{"formula": "Sn3PtS7Se", "sg": "Cm", "case": "N_S (site 4 of 5), 1/14 substitution", "xc": "PET-OMat-S (machine-learned potential)", "substitution energy [eV]": 2.64}
{"formula": "Zr4CN3", "sg": "P-3m1", "xc": "hybrid DFT (HSE06)", "remark": "doubtful: it includes the strain energy of another functional's geometry", "formation enthalpy [eV atom⁻¹]": -1.56}
{"formula": "CaCu3PdZn2", "sg": "Fmm2", "xc": "N12", "density of states N(E) averaged over approximately EF ± 0.4 eV [states/eV per atom]": 0.344, "enthalpy of mixing ΔH_mix from the I4/mmm end members CaCu4Zn2 and CaPd4Zn2 [meV/atom]": -30.73}
{"formula": "Cu3Zn", "sg": "P63/mmc", "case": "(0001)-oriented surface, 8.4 Å thick film", "xc": "BEEF-vdW", "density of states N(E) averaged over approximately EF ± 0.2 eV [states/eV per atom]": 0.443}
{"formula": "CN", "sg": "Pnnm", "case": "Al_N, 1/16 substitution", "xc": "rev-vdW-DF2", "calculated max. energy gap near EF [eV]": 2.574, "calculated ε(lowest unoccupied) − ε(highest occupied) [eV]": 2.574}
{"formula": "Sr2HfSnO6", "sg": "I4/m", "case": "(100)-oriented surface, 5.7 Å thick film", "xc": "DFT (LDA)", "remark": "doubtful: it includes the strain energy of another functional's geometry", "surface formation energy [J/m²]": 1.36}
{"formula": "Na4Ca2Ge2ICl11", "sg": "P1", "case": "well-separated dopants", "xc": "hybrid DFT (HSE06)", "lattice parameter a [angstrom]": 10.21, "length of lattice vector b [angstrom]": 10.22, "c [angstrom]": 10.46, "minimum I–I separation [angstrom]": 5.790}
{"formula": "RuPtAl4", "sg": "R-3m", "case": "Hg_Al (4-fold site), 1/16 substitution", "xc": "DFT (LDA)", "remark": "doubtful: it includes the strain energy of another functional's geometry", "substitution energy [eV]": 1.17}
{"formula": "V2CoOs", "sg": "P4/mmm", "xc": "DFT (r2SCAN)", "density of states N(E) averaged over approximately EF ± 0.4 eV [states/eV per atom]": 0.705, "spin polarization near EF [%]": 57.86, "largest local magnetic moment (spin contribution) [μB]": 1.603, "local orbital moment on the most magnetic species [μB]": 0.052}
{"formula": "Pt4Sn", "sg": "Imma", "case": "(001)-oriented surface, 22.0 Å thick film", "xc": "PET-MAD-S 1.6 (machine-learned potential)", "surface formation energy [J/m²]": 1.73}
{"formula": "ScAlO3 perovskite", "case": "(100)-oriented surface, 7.8 Å thick film", "xc": "SevenNet-0 (machine-learned potential)", "surface formation energy [J/m²]": 1.43}
{"formula": "MgPt2In", "sg": "P4/mmm", "case": "Zn substituting for In, 1 in 8", "xc": "DFT (r2SCAN)", "substitution energy [eV]": -0.20}
{"formula": "α-cristobalite GeO2", "sg": "P41212", "case": "(001)-oriented surface, 10.8 Å thick film", "xc": "DFT (r2SCAN)", "ionization energy [eV]": 8.34}
{"formula": "Cs2MnCl4", "sg": "C2/m", "case": "Mn_i (q = 0), 28-atom simulation cell", "xc": "HSEsol", "calculated ε(lowest unoccupied) − ε(highest occupied) [eV]": 0.992, "net magnetic moment of the simulation cell (spin only) [μB]": 3, "largest local magnetic moment (spin contribution) [μB]": 4.516}
{"formula": "InAu3Sn3", "sg": "R-3", "case": "(10-11) surface, 13.1 Å film", "xc": "SCAN+rVV10", "workfunction [eV]": 4.50}
{"formula": "EuAu2Ge2", "sg": "I4/mmm", "case": "neutral Eu vacancy, 25-atom cell", "xc": "PBEsol+U", "density of states N(E) averaged over approximately EF ± 0.4 eV [states/eV per atom]": 0.397, "spin polarization near EF [%]": 0.89, "net magnetic moment of the simulation cell (spin only) [μB]": 28.3, "largest local magnetic moment (spin contribution) [μB]": 6.722}
{"formula": "Ge3N4", "sg": "I41/amd", "case": "Co substituting for Ge (4-fold site), 1 in 12", "xc": "MACE-MPA-0 (machine-learned potential)", "substitution energy [eV]": 1.79}
{"formula": "CuIn2Sb2", "sg": "P21/c", "xc": "OFR2", "density of states N(E) averaged over approximately EF ± 0.2 eV [states/eV per atom]": 0.357}
{"formula": "Li2BaMnV2O8", "sg": "P-3", "xc": "hybrid DFT (HSE06)", "calculated max. energy gap near EF [eV]": 3.855, "calculated ε(lowest unoccupied) − ε(highest occupied) [eV]": 3.855, "largest local magnetic moment (spin contribution) [μB]": 4.437}
{"formula": "PdF2", "sg": "Pa-3", "case": "In substituting for Pd, 1 in 8", "xc": "DFT-PBEsol", "substitution energy [eV]": -3.82}
{"formula": "Sr2BiNbO6", "sg": "R3", "xc": "TASK", "energy at which optical absorption first reaches 10 per micrometre [eV]": 3.934, "optical reflectivity at a wavelength of 589 nm [%]": 13.19, "n(589 nm)": 2.141, "optical extinction coefficient at a wavelength of 589 nm": 0.000, "n(193 nm)": 2.051, "optical extinction coefficient at a wavelength of 193 nm": 1.244}
{"formula": "P2Se3", "sg": "C2/m", "xc": "DFT (r2SCAN)", "calculated bandgap [eV]": 0.52}
{"formula": "LiSr2RuO6", "sg": "P21/c", "case": "Na substituting for Sr, 1 in 8", "xc": "PBEsol+DMFT", "long-time d-shell moment in the paramagnet (maximum over sites) [μB]": 0.354, "largest unscreened (instantaneous) d-shell local moment [μB]": 1.725}
{"formula": "Ti3In", "sg": "Fm-3m", "case": "Ti_In (q = 0), titanium-rich, 32 atoms/cell", "xc": "PET-OMat-S (machine-learned potential)", "E_f [eV]": 0.11}
{"formula": "Ti2NbSi6", "sg": "C222", "case": "(001) surface, 6.6 Å film", "xc": "r2SCAN+D3(BJ)", "surface formation energy [J/m²]": 2.49}
{"formula": "PtNiAl2", "sg": "I-4m2", "case": "Zn_Pt, 1/9 substitution", "xc": "DFT (r2SCAN)", "lattice parameter a [angstrom]": 3.632, "c [angstrom]": 8.008, "mean dopant–neighbour distance over the 12 closest atoms [angstrom]": 2.638, "ΔV_atom/V_atom [%]": 0.002}
{"formula": "ThBrCl", "sg": "P21/m", "xc": "TASK", "remark": "doubtful", "density of states N(E) averaged over approximately EF ± 0.2 eV [states/eV per atom]": 0.408}
{"formula": "CaCdI4", "sg": "C2/m", "case": "freestanding sheet, 1-layer", "xc": "r2SCAN+D3(BJ)", "calculated minimum direct band gap [eV]": 3.087}
{"formula": "ZrTa2C3", "sg": "C2/c", "xc": "DFT (r2SCAN)", "density of states N(E) averaged over approximately EF ± 0.4 eV [states/eV per atom]": 0.273}
{"formula": "V6MoWMn8", "sg": "Fmmm", "xc": "DFT (r2SCAN)", "atomic volume [Å^3/atom]": 12.1}
{"formula": "SnPbGe6Se6Te2", "sg": "Pm", "xc": "MACE-MPA-0 (machine-learned potential)", "atomic volume [Å^3/atom]": 26.1}
{"formula": "RhNiAuIn", "sg": "F-43m", "case": "V_Au (q = 0), 32-atom simulation cell", "xc": "HSEsol", "density of states N(E) averaged over approximately EF ± 0.4 eV [states/eV per atom]": 0.323}